formula; space group; case; method; dNN(V–O) [Å]; vanadium–oxygen separation for the 2nd to 3rd closest neighbouring oxygen atoms [Å]; interatomic distance r(V–O) to the 4th closest O atom [Å]; interatomic distance r(V–O) to the 5th closest O atom [Å]; interatomic distance r(V–O) to the 6th closest O atom [Å]
ZnInGaO4; R3m, no. 160; vanadium-on-In substitution, ordered model, charge +1, 1 unpaired electron; PBEsol; 1.85; 1.99; 2.01; 2.04; 2.06